Simulation summary

hexagonal cobalt [P63/mmc], surface step with line direction [-12-10] on the (10-10) plane, monolayer-high step on the unreconstructed (20-21) vicinal surface, 7.9 Å wide terraces with closely spaced top two planes, PBEsol minimum-energy edge termination with 8-fold coordinated Co as its least coordinated atom by PBEsol (remark: such dipoles came out smaller than the few measured ones) → step dipole per period along the edge (positive values lower the work function) -0.024 D
cubic titanium nitride [Fm-3m], close-packed B-type step (triangular microfacet) on the Ti-terminated (111) surface, (221) vicinal surface, unreconstructed, single-layer step, terrace 8.6 Å, lowest-energy edge termination in PBEsol at midway chemical potentials, lowest-coordinated atom Ti with 3 neighbours, nonstoichiometric with +0.67 N per period w.r.t. bulk and terraces by RPBE on rescaled PBEsol geometries (remark: such dipoles came out smaller than the few measured ones) → step dipole per period along the edge (positive values lower the work function) 0.410 D